Task: estimate the r2SCAN+rVV10 result for the reaction O-H* + MoCp2H2 → O-MoH2(C5H5)* + CpH (MoCp2H2 = bis(cyclopentadienyl)dihydridomolybdenum) at a full inhibitor layer of aniline (bound by aniline + OH* → C6H6N* + H2O; 4.5 per nm²), less one molecule per cell, on amorphous Al₂O₃ surface with an OH density of 7.2 nm⁻² (supercell area of 1.11 nm²) (remark: not checked against measurements; from a constrained structure, not a true saddle; one patch of a glass that a learned potential made; the slab has a lower form).
Answer: transition-state energy (relative to the separated reactants) 5.53 eV, activation barrier (from the adsorbed state) 6.21 eV and shift of the transition-state energy by the inhibitor (inhibited less uninhibited surface, each at its best site) 4.92 eV